First-principles data

crystal & case & theory & remark & log10 of the defect's diffusivity in cm²/s (charge +2, at 100 °C) & log10 of the defect's diffusivity in cm²/s (charge +2, at 200 °C) \\
\hline
missing oxygen atom in a low-density amorphous InGaZnO4 network of 5.24 g/cm³ & 168-atom sample no. 6 & HSE06 + transition-state theory with r2SCAN prefactors & a learned potential made the glass; not checked against measurements; corrected for the glass's own relaxation & -25.3 & -19.8 \\